Within r2SCAN ΔSCF on r2SCAN+rVV10 geometries, a surface Mo atom (bonded to O and 10 Mo, and to F of the adsorbate; 1.1 Å below the adsorbate-free surface's top heavy atom; one of 3 alike) beside intact adsorbed MoF6 on p(2×1)-O/Mo(110) (0.5 ML, threefold hollow) (surface coverage 0.89 nm⁻²) (remark: its lab check passed, but had no case like this; partly dissociated, with a bond stretched by over 18%; at best metastable, as a reacted form is lower; a bond of the surface opens) is found to have a core-level Mo 3d5/2 binding energy (from the Fermi level, calibrated to one measured line) of 228.16 eV, a core-level Mo 3d5/2 binding-energy shift (relative to the substrate's own line) of 0.26 eV, an initial-state part of the Mo 3d5/2 shift (relative to the substrate's own line) of 0.43 eV and a final-state (screening) part of the Mo 3d5/2 shift (relative to the substrate's own line) of -0.17 eV.

Within r2SCAN ΔSCF on r2SCAN+rVV10 geometries, a Mo atom (in F5Mo; bonded to 5 F, and to N of the surface) of the adsorbed product of the step MoF6 → MoF5* + F* on bare TiN(100) (coverage 0.86 per nm²) (remark: its lab check passed, but had no case like this; the program warned about the relaxation's electronic state; may be in another magnetic state; its calibration, in a metal, may not carry over; the product may have lower forms; less sure for a transition metal in a compound) is found to have a core-level Mo 3d5/2 binding energy (from the Fermi level, calibrated to one measured line) of 228.56 eV.